Simulation summary

| Formula | Symmetry | Theory | Result |
|---|---|---|---|
| rhombohedral CaIrGaMg | R3m | PET-OMAD-S (machine-learned potential) | shear modulus (VRH average) 17.04 GPa; E_VRH 45.49 GPa; elastic stiffness c11 104.3 GPa; elastic stiffness c12 69.13 GPa; elastic stiffness c13 17.88 GPa; elastic stiffness c33 50.03 GPa |
| rhombohedral PbSi₇C₈ | R3m | PET-OMat-S+D3(BJ) (machine-learned potential) | shear modulus (VRH average) 150.2 GPa; E_VRH 358.1 GPa; elastic stiffness c11 417.8 GPa; elastic stiffness c12 93.17 GPa; elastic stiffness c13 60.01 GPa; elastic stiffness c33 483.3 GPa |
| Lu2Al2GaN5 | R-3m | SevenNet-l3i5 (machine-learned potential) | shear modulus (VRH average) 72.03 GPa; E_VRH 194.0 GPa; elastic stiffness c11 339.9 GPa; elastic stiffness c12 167.9 GPa; elastic stiffness c13 110.7 GPa; elastic stiffness c33 436.8 GPa |
| tetragonal MgNb₂Si₂ | P4/mbm | PET-OMat-S (machine-learned potential) | shear modulus (VRH average) 88.78 GPa; E_VRH 221.0 GPa; elastic stiffness c11 237.1 GPa; elastic stiffness c12 93.62 GPa; elastic stiffness c13 94.26 GPa; elastic stiffness c33 261.0 GPa |
| tetragonal InAuCu₂Sn₈ | I4/mmm | SevenNet-l3i5 (machine-learned potential) | shear modulus (VRH average) 5.88 GPa; E_VRH 17.01 GPa; elastic stiffness c11 74.94 GPa; elastic stiffness c12 49.32 GPa; elastic stiffness c13 44.99 GPa; elastic stiffness c33 61.86 GPa |
| orthorhombic LuTaGe₄ | Amm2 | PET-OMAD-S (machine-learned potential) | shear modulus (VRH average) 57.66 GPa; E_VRH 146.2 GPa; νH 0.268; longitudinal wave velocity of the polycrystalline aggregate 4.236 km/s; vt (polycrystal) 2.385 km/s; θD^el 303.4 K |
| CaSr3S4 | P4/mmm | SevenNet-l3i5 (machine-learned potential) | shear modulus (VRH average) 28.05 GPa; E_VRH 70.92 GPa; elastic stiffness c11 85.24 GPa; elastic stiffness c12 40.53 GPa; elastic stiffness c13 24.00 GPa; elastic stiffness c33 103.3 GPa |
| trigonal HgZn₃SSe₃ | P3m1 | Stillinger-Weber (force field) | shear modulus (VRH average) 26.31 GPa; E_VRH 69.71 GPa; elastic stiffness c11 98.95 GPa; elastic stiffness c12 48.63 GPa; elastic stiffness c13 47.10 GPa; elastic stiffness c33 114.2 GPa |
| tetragonal Ba₂AlTaO₆ | P4/mmm | MACE-MPA-0 (machine-learned potential) | shear modulus (VRH average) 96.42 GPa; E_VRH 237.7 GPa; νH 0.233; longitudinal wave velocity of the polycrystalline aggregate 6.209 km/s; vt (polycrystal) 3.666 km/s; θD^el 509.2 K |
| ZrTiSnS6 | P3m1 | PET-OMAD-S+D3(BJ) (machine-learned potential) | shear modulus (VRH average) 32.71 GPa; E_VRH 80.57 GPa; elastic stiffness c11 141.4 GPa; elastic stiffness c12 34.14 GPa; elastic stiffness c13 17.72 GPa; elastic stiffness c33 65.02 GPa |
| tetragonal TiVCo₂Bi₂ | P4̄m2 | PET-OMat-S (machine-learned potential) | shear modulus (VRH average) 49.34 GPa; E_VRH 130.4 GPa; elastic stiffness c11 183.9 GPa; elastic stiffness c12 103.9 GPa; elastic stiffness c13 75.14 GPa; elastic stiffness c33 217.8 GPa |
| tetragonal RhCu₇ | P4/mmm | PET-OMAD-S (machine-learned potential) | shear modulus (VRH average) 53.35 GPa; E_VRH 144.4 GPa; elastic stiffness c11 199.2 GPa; elastic stiffness c12 144.0 GPa; elastic stiffness c13 148.4 GPa; elastic stiffness c33 193.3 GPa |
| orthorhombic MgZn₃Se₃Te | Amm2 | DFT-PBEsol | shear modulus (VRH average) 22.81 GPa; E_VRH 60.24 GPa; νH 0.321; longitudinal wave velocity of the polycrystalline aggregate 4.190 km/s; vt (polycrystal) 2.153 km/s; θD^el 246.6 K |
| NaAlNH | P63mc | PET-OMat-S (machine-learned potential) | shear modulus (VRH average) 53.75 GPa; E_VRH 131.4 GPa; elastic stiffness c11 183.4 GPa; elastic stiffness c12 34.78 GPa; elastic stiffness c13 45.81 GPa; elastic stiffness c33 107.3 GPa |
| In2Si2O7 | C2/m | DFT-r2SCAN | shear modulus (VRH average) 69.45 GPa; E_VRH 183.6 GPa; νH 0.322; longitudinal wave velocity of the polycrystalline aggregate 7.274 km/s; vt (polycrystal) 3.731 km/s; θD^el 542.9 K |
| orthorhombic MgScInSi | Pmmm | PET-OMat-S (machine-learned potential) | shear modulus (VRH average) 32.54 GPa; E_VRH 83.71 GPa; νH 0.286; longitudinal wave velocity of the polycrystalline aggregate 4.931 km/s; vt (polycrystal) 2.699 km/s; θD^el 331.7 K |
| tetragonal CaMg₂NBi | P4/mmm | DFT-r2SCAN | shear modulus (VRH average) 56.80 GPa; E_VRH 134.8 GPa; ω_max(Γ) of the simulation cell 453.1 cm⁻¹; νH 0.187; longitudinal wave velocity of the polycrystalline aggregate 5.222 km/s; vt (polycrystal) 3.240 km/s |
| tetragonal Hf₂LiIn | P4/mmm | PET-OMat-S (machine-learned potential) | shear modulus (VRH average) 33.76 GPa; E_VRH 88.71 GPa; elastic stiffness c11 94.69 GPa; elastic stiffness c12 69.43 GPa; elastic stiffness c13 70.33 GPa; elastic stiffness c33 107.6 GPa |
| tetragonal K₂AsF₅ | I4mm | PET-MAD-S 1.6 (machine-learned potential) | shear modulus (VRH average) 8.04 GPa; E_VRH 21.57 GPa; elastic stiffness c11 38.33 GPa; elastic stiffness c12 14.12 GPa; elastic stiffness c13 16.50 GPa; elastic stiffness c33 32.98 GPa |
| orthorhombic LiAgCu | Imm2 | SevenNet-l3i5 (machine-learned potential) | shear modulus (VRH average) 21.13 GPa; E_VRH 57.94 GPa; νH 0.371; longitudinal wave velocity of the polycrystalline aggregate 3.913 km/s; vt (polycrystal) 1.774 km/s; θD^el 243.1 K |
| rhombohedral In₂Ga₅P₃As₄ | R3m | PET-OMat-S (machine-learned potential) | shear modulus (VRH average) 36.11 GPa; E_VRH 90.36 GPa; elastic stiffness c11 113.3 GPa; elastic stiffness c12 36.71 GPa; elastic stiffness c13 29.32 GPa; elastic stiffness c33 127.1 GPa |
| rock-salt LaP | - | DFT-r2SCAN | shear modulus (VRH average) 47.94 GPa; E_VRH 118.9 GPa; elastic stiffness c11 169.2 GPa; elastic stiffness c12 30.02 GPa; elastic stiffness c44 37.20 GPa; νH 0.241 |
| Mg2PtCu | P4/mmm | DFT-PBEsol | shear modulus (VRH average) 28.45 GPa; E_VRH 78.22 GPa; orientationally averaged unscreened plasma frequency 6.950 eV; ħω_p,ab 7.714 eV; free-carrier plasma energy in the c direction 5.092 eV; bulk resistivity × MFP, directional mean 10.14 10⁻¹⁶ Ω m² |
| monoclinic Sn₂Si₈GeC | Cm | PET-OMat-S (machine-learned potential) | shear modulus (VRH average) 50.15 GPa; E_VRH 124.3 GPa; ω_max(Γ) of the simulation cell 661.7 cm⁻¹; energy of mixing ΔE_mix (reference states: SnSi₄C and SnSi₄Ge, both in space group P3m1) 9.724 meV per atom; νH 0.240; Vickers hardness (empirical model) 7.573 GPa |
| tetragonal ZrGaZn₂ | I4/mmm | PET-OMAD-S (machine-learned potential) | shear modulus (VRH average) 25.83 GPa; E_VRH 70.94 GPa; elastic stiffness c11 140.8 GPa; elastic stiffness c12 88.17 GPa; elastic stiffness c13 79.91 GPa; elastic stiffness c33 93.41 GPa |
| monoclinic Cs₂Na₃LiBiAs | Pm | DFT (LDA) | shear modulus (VRH average) 7.35 GPa; E_VRH 19.04 GPa; νH 0.295; longitudinal wave velocity of the polycrystalline aggregate 2.520 km/s; vt (polycrystal) 1.358 km/s; θD^el 141.3 K |
| Ba2Ag3In | Cm | PET-OMat-S (machine-learned potential) | shear modulus (VRH average) 10.14 GPa; E_VRH 27.25 GPa; νH 0.344; longitudinal wave velocity of the polycrystalline aggregate 2.557 km/s; vt (polycrystal) 1.248 km/s; θD^el 133.8 K |
| tetragonal HfZrZnIn | P4mm | PET-OMAD-S (machine-learned potential) | shear modulus (VRH average) 46.86 GPa; E_VRH 122.0 GPa; elastic stiffness c11 145.9 GPa; elastic stiffness c12 75.31 GPa; elastic stiffness c13 84.98 GPa; elastic stiffness c33 142.0 GPa |
| Li2TiCl6 | R-3 | SevenNet-l3i5+D3(BJ) (machine-learned potential) | shear modulus (VRH average) 12.68 GPa; E_VRH 31.71 GPa; elastic stiffness c11 54.23 GPa; elastic stiffness c12 15.59 GPa; elastic stiffness c13 7.37 GPa; elastic stiffness c33 30.78 GPa |
| InGa3Al2N6 | Pmm2 | PET-OMAD-S (machine-learned potential) | shear modulus (VRH average) 90.68 GPa; E_VRH 231.9 GPa; νH 0.279; Vickers hardness (empirical model) 13.69 GPa; longitudinal wave velocity of the polycrystalline aggregate 7.349 km/s; vt (polycrystal) 4.071 km/s |
| orthorhombic Al₅P₂As₂Sb | Imm2 | DFT-r2SCAN | shear modulus (VRH average) 44.27 GPa; E_VRH 111.4 GPa; νH 0.258; Vickers hardness (empirical model) 6.684 GPa; longitudinal wave velocity of the polycrystalline aggregate 6.343 km/s |
| tetragonal RbNaMg₂Bi₂ | P4mm | SG4 | shear modulus (VRH average) 9.07 GPa; E_VRH 22.98 GPa; elastic stiffness c11 49.62 GPa; elastic stiffness c12 5.74 GPa; elastic stiffness c13 9.91 GPa; elastic stiffness c33 15.71 GPa |